Computed values

single F-for-S substitution in a freestanding 2H-WS2 monolayer strained in plane to εxx = εyy = +2% by r2SCAN+rVV10 + SOC (remark: such values missed their lab check) => (+/0) level relative to the valence band maximum 0.64 eV, (+/0) level's depth below the conduction band minimum 0.79 eV, CTL (+1/0) w.r.t. vacuum -5.16 eV, (0/-) level relative to the valence band maximum 1.80 eV, (0/-) level's depth below the conduction band minimum -0.37 eV, CTL (0/-1) w.r.t. vacuum -3.99 eV
ordered Mg0.25Zn0.75Se (No. 215), K interstitial (K_i), an ordered alloy by HSE06 + a hydrogenic model with r2SCAN's band mass (remark: a lower state may be missing; the carriers may be the host's own; the host's gap may be too narrow; this method missed its lab check) => (+/0) level relative to the valence band maximum 2.61 eV, (+/0) level's depth below the conduction band minimum 0.03 eV